First-principles data

When the (100) surface of LiMnAsO4 (I-4) (7.5 Å film) is calculated with PET-OMat-S (machine-learned potential), the surface energy is 0.57 J/m2.
We ran MACE-MPA-0 (machine-learned potential) on the (0 1 0) ditantalum pentoxide surface (Cmmm) (t_film = 6.5 Å) and found that its surface energy is 0.70 J/m2.
We ran LDA on the (0 1 0) MoTi surface (Cmmm) (t_film = 4.7 Å) and found that its surface energy is 2.59 J/m2.
When the (11-20) ordered Sc0.75In0.25N surface (R-3m) (t_film = 8.1 Å) is calculated with LDA (remark: doubtful: it includes the strain energy of another functional's geometry), the surface energy is 2.73 J/m2.
We ran PBE on the (10-10) YLa surface (R-3m) (t_film = 5.3 Å) and found that its surface energy is 0.94 J/m2.
In the lab, the (001) surface of NaBr (Fm-3m) shows a surface energy of 0.178 J/m² ((001) face, extrapolated to 0 K, cleavage or contact angle). We ran PBE on the (0 0 1) rock salt sodium bromide surface (t_film = 8.9 Å) (remark: doubtful: it includes the strain energy of another functional's geometry) and found that its surface energy is 0.11 J/m2.
When the (1 0 0) MgHg2SeTe2 surface (I-4m2) (t_film = 9.2 Å) is calculated with PET-OMAD-S (machine-learned potential), the surface energy is 0.21 J/m2.
When the (11-20) surface of InGa2Al2As5 (R3m) (6.1 Å film) is calculated with PBEsol, the surface energy is 0.72 J/m2.
When the (0 0 1) rock salt hafnium(III) nitride surface (t_film = 4.5 Å) is calculated with PBEsol (remark: doubtful: it includes the strain energy of another functional's geometry), the surface energy is 1.82 J/m2.
When the (10-10) Pb6S5Se surface (P-3m1) (t_film = 3.7 Å) is calculated with LAK (remark: doubtful: it includes the strain energy of another functional's geometry), the surface energy is 0.44 J/m2.
We ran r2SCAN on the (0 1 0) zinc germanium dinitride surface (P21/c) (t_film = 6.4 Å) (remark: doubtful: it includes the strain energy of another functional's geometry) and found that its surface energy is 1.47 J/m2.
We ran PBEsol on the (0001) Rh3Si2 surface (P-3m1) (t_film = 5.0 Å) and found that its surface energy is 1.90 J/m2.
When the (0 0 1) Al2GaTi3 surface (P2/m) (t_film = 6.9 Å) is calculated with LDA (remark: doubtful: it includes the strain energy of another functional's geometry), the surface energy is 1.96 J/m2.
We ran PBE+D3(BJ) on the (0001) α-gallium sesquioxide surface (R-3c) (t_film = 6.8 Å) (remark: doubtful: it includes the strain energy of another functional's geometry) and found that its surface energy is 1.14 J/m2.
When the (100) surface of Co2GeSi (P21) (13.6 Å film) is calculated with PBE, the surface energy is 1.45 J/m2.
We ran PET-OMat-S (machine-learned potential) on the (3 1 1) fluorite-type cobalt disilicide surface (t_film = 8.0 Å) and found that its surface energy is 1.88 J/m2.
We ran LDA on the (1 0 0) löllingite-type ruthenium diarsenide surface (t_film = 13.6 Å) (remark: doubtful: it includes the strain energy of another functional's geometry) and found that its surface energy is 2.43 J/m2.
In the lab, Si3N4 (phase not stated) shows a mean surface energy of 1.8 J/m² (powder, clean, not oxidised). We ran PW91 on the (0001) surface of β-Si3N4 (P63/m) (5.8 Å film) (remark: doubtful: it includes the strain energy of another functional's geometry) and found that its surface energy is 2.63 J/m2.
When the (0 1 0) RhIr3 surface (C2/m) (t_film = 4.1 Å) is calculated with LDA (remark: doubtful: it includes the strain energy of another functional's geometry), the surface energy is 3.87 J/m2.
When the (10-10) surface of MgS (P63mc) (10.3 Å film) is calculated with PBEsol (remark: doubtful: it includes the strain energy of another functional's geometry), the surface energy is 0.75 J/m2.
When Au (Fm-3m) is measured, the mean surface energy is 1.4 J/m² (solid-vapor). When the (1 1 1) gold surface (Fm-3m) (t_film = 11.8 Å) is calculated with PBEsol, the surface energy is 1.00 J/m2.
We ran PBEsol on the (11-20) SnHf surface (R-3m) (t_film = 11.2 Å) and found that its surface energy is 1.31 J/m2.
When the (1 1 0) Ti2ZrN3 surface (I4/mmm) (t_film = 4.4 Å) is calculated with PBEsol, the surface energy is 1.51 J/m2.
We ran PET-MAD-S 1.6 (machine-learned potential) on the (110) surface of HfTiN2 (P4/mmm) (4.4 Å film) and found that its surface energy is 1.49 J/m2.
We ran rev-vdW-DF2 on the (11-20) surface of MgPbO3 (R3c) (10.8 Å film) (remark: doubtful: it includes the strain energy of another functional's geometry) and found that its surface energy is 1.37 J/m2.
When the (0 0 1) ordered W0.5Mo0.5 surface (Imma) (t_film = 13.3 Å) is calculated with LDA (VWN) (remark: doubtful: it includes the strain energy of another functional's geometry), the surface energy is 3.44 J/m2.
We ran vdW-DF2 on the (0 0 1) AlSc2N3 surface (Immm) (t_film = 9.2 Å) and found that its surface energy is 2.52 J/m2.
When the (11-20) PbSb2O6-type strontium metaantimonate surface (t_film = 10.7 Å) is calculated with PBE, the surface energy is 1.08 J/m2.
When the (010) surface of Mg5ZnO6 (Cmmm) (6.3 Å film) is calculated with PBE+D3(BJ) (remark: doubtful: it includes the strain energy of another functional's geometry), the surface energy is 1.34 J/m2.
We ran SevenNet-l3i5 (machine-learned potential) on the (1 1 0) aluminum orthotantalate surface (I41md) (t_film = 4.6 Å) and found that its surface energy is 0.96 J/m2.
When the (010) surface of lautite (CuAsS) (Pnma) (7.7 Å film) is calculated with PBE+D3(BJ) (remark: doubtful: it includes the strain energy of another functional's geometry), the surface energy is 0.68 J/m2.
We ran LDA on the (11-20) ordered CdS0.2Te0.8 surface (R3m) (t_film = 4.5 Å) and found that its surface energy is 0.30 J/m2.